Calculations on P-62m CaP(10-10) on R3c BiFeO3(11-20) with r²SCAN+rVV10 yield a W$_{sep}$ of 2.24 J m-2, a shortest interatomic distance across the interface of 2.18 Å and an interfacial dipole of -1.01 eV.

Calculations on largely disordered ZnZr on an a-Al$_2$O$_3$ substrate, interfacial oxygen 4.5 nm⁻² with DFT-r2SCAN (remark: a learned potential made the glass) yield a vacuum WF of the gate electrode with the dielectric removed of 4.032 eV.

Calculations on Fm-3m Rb2Se(111) on P63/mmc MoS2(0001) with r²SCAN+rVV10 with HSE06 band edges yield a valence band offset ΔE$_v$ (positive if lower in the substrate) of 0.88 eV and a conduction band offset ΔE$_c$ (positive if lower in the substrate) of 2.06 eV.

Calculations on P-6m2 NbN(10-10) on Pm-3m NdZn(110) with r²SCAN+rVV10 yield a W$_{sep}$ of 2.52 J m-2, a shortest interatomic distance across the interface of 2.02 Å and a contact potential difference Φ(film) − Φ(substrate) of 2.27 eV.

Calculations on P substituting for Si at the Si(110)/SiO$_2$ interface (graded model) (areal density 1.59 × 10¹⁴ cm⁻²) with DFT-HSE06 (remark: a nearly equal site gives another shift; an idealized interface; this method failed its lab check) yield an interfacial segregation energy (Si bulk reference) of 0.00 eV.

With DFT-r2SCAN, we obtain for an Ir$_2$Si/Si(001) Schottky junction, with segregated W an interfacial energy per unit area (γ$_{int}$) of 0.08 J m-2.

Calculations on a Sc$_2$Sb/3C-SiC(110) Schottky junction with r²SCAN with HSE06 band edges (remark: this method failed its lab check) yield a Schottky barrier to the conduction band of 0.55 eV and a Schottky barrier to the valence band of 1.67 eV.

Calculations on a TiC(100) (Fm-3m)/CaTiO$_3$(001) (Pnma) junction with r²SCAN+rVV10 yield a shortest interatomic distance across the interface of 1.42 Å and an interfacial dipole of 0.75 eV.

Calculations on crystalline W$_3$ScN$_4$ on an a-HfO$_2$ substrate, interfacial oxygen 7 nm⁻² with r²SCAN with HSE06 band edges (remark: a learned potential made the glass; doubtful) yield a Schottky barrier to the valence band of 3.142 eV.

Calculations on Bi(0001) on NaTaO3(001) (orthorhombic perovskite structure) with r²SCAN+rVV10 yield an interlayer distance at the interface of 2.68 Å.

With a dielectric-dependent hybrid + spin-orbit coupling, we obtain for La0.5Bi0.5InO3/SrSnO3 on NdScO3(001) (remark: this method failed a lab check: barrier for electrons) a conduction band offset ΔE$_c$ (positive if lower in the first layer) of -0.995 eV.

With r²SCAN+rVV10 with HSE06 band edges, we obtain for Al(001) in contact with tetragonal zirconia-structured HfO$_2$(001) a Schottky barrier to the conduction band of 1.38 eV. As measured, Al on HfO2 has a Schottky barrier for electrons of 2.5 eV (ALD film on (100) Si, internal photoemission).

Calculations on a HfSiO$_4$(101) (I4$_1$/amd)/CoSi$_2$(110) (Fm-3m) junction with r²SCAN+rVV10 (remark: an idealized interface; this method failed its lab check) yield an inverse interfacial capacitance density in the static limit of 1.3 m²/F and a ΔEOT in the static (relaxed-ion) limit of 0.5 Å.

With DFT-r2SCAN, we obtain for a TiAl/InAlP$_2$(110) Schottky junction an interfacial energy per unit area (γ$_{int}$) of -0.54 J m-2.

Calculations on the interface of C49-TiSi2(010) on Si0.5Ge0.5(001) with DFT-r2SCAN (remark: an idealized interface; this method failed its lab check) yield an electron Schottky barrier height of 0.39 eV and a p-type Schottky barrier height of 0.20 eV.

Calculations on Ni(111) in contact with NbB(111) with r²SCAN+rVV10 yield an interlayer distance at the interface of 1.59 Å.

With r²SCAN with HSE06 band edges, we obtain for an Al/AlP(110) Schottky junction (remark: this method failed a lab check: a barrier's change between two contacts on one III–V crystal; this method failed a lab check: a barrier's change between two nitrides or other such compounds on Si or Ge) a Schottky barrier to the conduction band of 0.69 eV and a Schottky barrier to the valence band of 1.57 eV.

Calculations on a GeTe(11-20) (R3m)/RbH(110) (Fm-3m) junction with r²SCAN+rVV10 yield a W$_{sep}$ of 0.82 J m-2, a shortest interatomic distance across the interface of 1.71 Å and an interfacial dipole of 3.89 eV.

With r²SCAN+rVV10 with HSE06 band edges, we obtain for MoB$_2$(10-14) (R-3m) deposited on SiB$_3$(110) (Imma) (remark: this method failed a lab check: a barrier's change between two metals on one substrate) a Schottky barrier to the conduction band of 0.93 eV and a Schottky barrier to the valence band of 1.26 eV.

Calculations on Nb(110) on Sr-ended SrSnO3(010) (orthorhombic perovskite structure) with r²SCAN+rVV10 with HSE06 band edges yield a Schottky barrier to the conduction band of -0.36 eV.

With r²SCAN+rVV10, we obtain for a MoO$_2$(10-1) (P2$_1$/c)/BN(110) (F-43m) junction (remark: this method failed a lab check: work of separation) a W$_{sep}$ of 0.57 J m-2.

Calculations on a MgPd(110) (Pm-3m)/NiGe(101) (Pnma) junction with r²SCAN+rVV10 yield a W$_{sep}$ of 2.39 J m-2, a shortest interatomic distance across the interface of 2.44 Å and a contact potential difference Φ(film) − Φ(substrate) of -0.76 eV.

With DFT-r2SCAN, we obtain for largely disordered AgHf on an a-ZrO$_2$ substrate, interfacial oxygen 4.5 nm⁻² (remark: a learned potential made the glass; this method failed its lab check) an effective metal work function of 3.702 eV.

With r²SCAN with HSE06 band edges, we obtain for Cd$_3$Mo on an a-Al$_2$O$_3$ substrate (remark: a learned potential made the glass; doubtful) a Schottky barrier to the valence band of 4.506 eV.